DFT results

We ran r²SCAN+rVV10 with HSE06 band edges on orthorhombic YGe(010) on top of cubic K2O(111) (remark: this method failed a lab check: a barrier's change between two metals on one substrate) and found that its barrier height ΦBn is 0.703 eV and its barrier height ΦBp is 2.51 eV.
We ran r²SCAN+rVV10 with HSE06 band edges on P3221 SiO2(10-10) on Pna21 MgSiN2(010) and found that its valence band offset Ev(SiO2) − Ev(MgSiN2) is -2.45 eV.
We ran r²SCAN+rVV10 on a film of cubic Rb2O(110) on tetragonal Na2HgO2(110) and found that its ideal work of separation (W_sep) is 0.455 J/m^2, its shortest interatomic distance across the interface is 2.46 Å and its dipole-induced potential shift at the interface is -0.995 eV.
When a film of perovskite CaSnO3(100) on perovskite GdScO3(100) is calculated with r²SCAN+rVV10, the ideal work of separation (W_sep) is 3.38 J/m^2, the shortest interatomic distance across the interface is 2.07 Å and the dipole-induced potential shift at the interface is 0.497 eV.
When a γ-Li3PO4(110)/monoclinic LuNbO4(110) junction, lattice match 2 is calculated with r²SCAN+rVV10 with HSE06 band edges, the valence band offset Ev(Li3PO4) − Ev(LuNbO4) is -0.298 eV and the conduction band offset Ec(Li3PO4) − Ec(LuNbO4) is 2.46 eV.
We ran r²SCAN+rVV10 with HSE06 band edges on a Mo0.5W0.5Se2/MoSSe heterobilayer and found that its conduction band offset Ec(Mo0.5W0.5Se2) − Ec(MoSSe) is -0.0188 eV.
When a film of cubic CdTe(111)A on hexagonal MoTe2(0001), lattice match 2 is calculated with r²SCAN+rVV10, the ideal work of separation (W_sep) is 0.293 J/m^2, the shortest interatomic distance across the interface is 3.42 Å and the dipole-induced potential shift at the interface is 0.313 eV.
We ran r²SCAN+rVV10 with HSE06 band edges on a cubic Rb2TeCl6(100)/4H SiC(11-20) junction and found that its valence band offset Ev(Rb2TeCl6) − Ev(SiC) is -1.66 eV and its conduction band offset Ec(Rb2TeCl6) − Ec(SiC) is -1.72 eV.
When a film of orthorhombic perovskite SrRuO3(100) on perovskite GdScO3(100) is calculated with r²SCAN+rVV10 (remark: this method failed a lab check: work of separation), the ideal work of separation (W_sep) is 3.19 J/m^2.
When a film of orthorhombic SrHfO3(010) on cubic SrTiO3(110), lattice match 4 is calculated with r²SCAN+rVV10, the ideal work of separation (W_sep) is 1.52 J/m^2, the shortest interatomic distance across the interface is 1.85 Å and the dipole-induced potential shift at the interface is -0.145 eV.
We ran r²SCAN+rVV10 on a film of rhombohedral CdCl2(0001) on cubic CdTe(100), lattice match 2 and found that its ideal work of separation (W_sep) is 0.185 J/m^2, its shortest interatomic distance across the interface is 3.25 Å and its dipole-induced potential shift at the interface is -0.232 eV.
When a tetragonal GeO2(110)/cubic HfO2(110) junction is calculated with r²SCAN+rVV10 with HSE06 band edges, the valence band offset Ev(GeO2) − Ev(HfO2) is 0.172 eV and the conduction band offset Ec(GeO2) − Ec(HfO2) is -1.51 eV.
When a film of hexagonal Pd2Si(10-10) on tetragonal SnO2(110), lattice match 2 is calculated with r²SCAN+rVV10 (remark: this method failed a lab check: work of separation), the ideal work of separation (W_sep) is 1.83 J/m^2.
We ran r²SCAN+rVV10 on a film of cubic NaCl(100) on cubic LiCl(100) and found that its ideal work of separation (W_sep) is 0.194 J/m^2, its shortest interatomic distance across the interface is 2.55 Å and its dipole-induced potential shift at the interface is 0.0345 eV.
We ran r²SCAN+rVV10 on bilayer ZrGeTe and found that its perpendicular interlayer spring constant per unit area (k⊥) is 40.7 GPa/nm, its interlayer shear stiffness is 45.3 GPa/nm and its gap between the layers' outermost nuclei is 2.87 Å.
We ran r²SCAN+rVV10 with HSE06 band edges on P42/mnm SnO2(100) on R-3 Y6WO12(01-12) and found that its valence band offset Ev(SnO2) − Ev(Y6WO12) is -1.34 eV and its conduction band offset Ec(SnO2) − Ec(Y6WO12) is -2.91 eV.
When Fm-3m HgF2(111) on P63/mmc MoSe2(0001) is calculated with r²SCAN+rVV10, the ideal work of separation (W_sep) is 0.408 J/m^2, the shortest interatomic distance across the interface is 2.85 Å and the dipole-induced potential shift at the interface is 1.30 eV.
We ran r²SCAN with HSE06 band edges on the CaSi/Ge(001) interface and found that its barrier height ΦBn is 0.480 eV and its barrier height ΦBp is 0.172 eV.
We ran r²SCAN+rVV10 on a film of orthorhombic Cu3Sn(100) on cubic K2Se(111) (remark: this method failed a lab check: work of separation) and found that its ideal work of separation (W_sep) is 0.427 J/m^2.
We ran r²SCAN+rVV10 with HSE06 band edges on a tetragonal LaOF(100)/cubic ZrO2(110) junction and found that its valence band offset Ev(LaOF) − Ev(ZrO2) is -0.588 eV and its conduction band offset Ec(LaOF) − Ec(ZrO2) is 0.811 eV.
We ran HSE06 + SOC on the In0.1875Ga0.8125P–Si0.09375Ge0.90625 heterointerface on In0.125Ga0.875P(110) and found that its valence band offset Ev(In0.1875Ga0.8125P) − Ev(Si0.09375Ge0.90625) is -1.13 eV, its calculated bandgap of In0.1875Ga0.8125P is 2.13 eV and its calculated bandgap of Si0.09375Ge0.90625 is 0.536 eV.
We ran r²SCAN on La2Th2O7 (R-3m) and found that its shear modulus is 67 GPa and its Young's modulus of elasticity is 175 GPa.
Experimentally, BeAl2O4 (Pnma) has a band gap of 9.0 eV (chrysoberyl, single crystal). We ran HSE06 on BeAl2O4 (Pnma) and found that its calculated energy band gap is 8.33 eV.
We ran r²SCAN+rVV10 on a film of cubic AlSb(100) on half-Heusler YNiSb(100), lattice match 3 and found that its ideal work of separation (W_sep) is 1.92 J/m^2, its shortest interatomic distance across the interface is 2.59 Å and its dipole-induced potential shift at the interface is 1.14 eV.